Simulation summary

Compound & System & Method & Remark & Formation energy in charge state +1 [eV] \\
\hline
Cl_O defect in amorphous InGaZnO4 with a low mass density of 4.75 g cm⁻³ & O site, original bond lengths 1.82 Å (Ga), 2.06 Å (In), 2.11 Å (In), Fermi energy at the CBM, relative to ½Cl2 and ½O2 & r2SCAN & a learned potential made the glass; not checked against measurements; one site in one model; a lower form of another sort isn't counted & 1.94 \\